Calculated properties

According to DFT (r2SCAN), an In atom (bonded to 4 O; to 5 O without the defect; 1.69 Å from the defect) at an O vacancy (charge +2; the missing O was bonded to 1 In, 1 Ga and 1 Zn; nearest metals In at 1.7 Å, Zn at 2.1 Å, Zn at 3.0 Å, Ga at 3.1 Å and Ga at 3.4 Å) in amorphous InGaZnO4 (remark: such values missed their lab check, which had only other elements; a learned potential made the glass; includes a lasting rearrangement of the glass) has a nuclear quadrupole interaction constant C_Q(¹¹⁵In) of -322 MHz and an asymmetry parameter η of the electric field gradient tensor of 0.58.